Calculated properties

When O in an interstitial position in Ag (silver) (at the energy minimum of the migration path) is calculated with r2SCAN (remark: a doubtful electronic state; the same calculation in PBEsol missed its lab check), the triply degenerate eigenvalue of the elastic dipole tensor (> 0 for dilatation of the crystal) is 8.6 eV. When Ti-site In in TiN (titanium nitride) is calculated with r2SCAN (remark: not checked against measurements), the triply degenerate eigenvalue of the elastic dipole tensor (> 0 for dilatation of the crystal) is 12.6 eV. When Si-site Mn in 3C-silicon carbide [No. 216] (most favourable atomic arrangement for each defect charge) is calculated with HSE06 (remark: not checked against measurements), the triply degenerate eigenvalue of the elastic dipole tensor (q = +1, E_F = E_v, > 0 for dilatation of the crystal) is 1.7 eV. When Al-site P in B2 ruthenium aluminide [No. 221] is calculated with r2SCAN (remark: not checked against measurements), the triply degenerate eigenvalue of the elastic dipole tensor (> 0 for dilatation of the crystal) is -4.2 eV.